DFT (PBEsol) predicts that Sc₂HfIr [#63] (compare: mixture) has an electronic band gap from the PBE functional revised for solids (PBEsol) of 0.00 eV.